First-principles data

Compound & System & Functional & Remark & Electron affinity [eV] \\
\hline
GeInSbTe4 & sheet & PBEsol & doubtful & 4.92 \\